Calculated properties

formula; functional; remark; hopping barrier along the easiest diffusion direction [eV]
one Cu adatom on strained Ta(110) (εxx = εyy = +3%); GGA-PBEsol; not checked against measurements; 0.358
one Co adatom on strained Ru(0001) (εxx = εyy = +3%); GGA-PBEsol; not checked against measurements; 0.381
a single Mo adatom on two layers of pseudomorphic Ta on W(110); RPBE; "not checked against measurements; the added element's arrangement is assumed"; 0.495
a single Mo adatom on Cu(111) with Pb in a quarter of its top layer; GGA-PBEsol; "not checked against measurements; the adatom is metastable, as it's lower once it enters or rearranges the surface; functionals disagree on its spin; the added element's arrangement is assumed"; 0.707
one Ru adatom on strained Mo(110) (εxx = εyy = +1.5%); RPBE; not checked against measurements; 0.667